DFT results

We ran DFT (r2SCAN) on tetragonal ZnCr4V5(110) in P4/mmm, #123 (film thickness 4.1 Å) and found that its E_surf is 2.84 J/m².
We ran rVV10 on Se substituting for I in PtBr2I2 in Cmmm (1 in 10) and found that its total magnetization of the cell is 1 μ_B and its largest on-site spin moment is 0.457 μ_B.
We ran hybrid DFT (HSE06) on cubic ordered Hf0.5Zr0.5Ir2 in F-43m, #216 and found that its mean density of states in a window of roughly ±0.4 eV centred on EF is 0.768 states/eV per atom, its Hill shear modulus is 143.0 GPa, its aggregate Young's modulus Y (VRH) is 366.1 GPa, its C11 is 430.8 GPa, its C12 is 201.3 GPa and its C44 is 165.6 GPa.
When a neutral Si vacancy (site 3 of 7) in triclinic GeSi13 in P1, #1 (Ge-rich limit, 42-atom supercell) is calculated with DFT (r2SCAN), the formation enthalpy is 3.87 eV.
We ran MS-B86bl on epsilon carbide (Fe3C) and found that its mean density of states in a window of roughly ±0.4 eV centred on EF is 0.680 states/eV per atom, its DOS spin polarization near EF is -36.81 % and its largest on-site spin moment is 2.241 μ_B.
When F substituting for O in rhombohedral IrCaSr3O6 in R-3c, #167 (on 1 of 24 sublattice sites) is calculated with hybrid DFT (HSE06), the total magnetization of the cell is 3 μ_B and the largest on-site spin moment is 0.693 μ_B.
We ran DFT (PBEsol) on a film, in (010) orientation, of Sn2Ir2Ba (film thickness ~12 Å, plane indexed on the ordered lattice, Pb replacing the outermost Sn atoms) and found that its mean nearest-neighbor separation is 2.773 Å, its thickness t measured between outermost atomic centres is 10.32 Å and its nearest-neighbor distance between a substituted site and the rest of the film is 2.751 Å.
We ran r²SCAN+SOC on the (101) surface of MgV2Ir3 in P4/mmm (8.2 Å film) and found that its mean density of states in a window of roughly ±0.2 eV centred on EF is 0.757 states/eV per atom.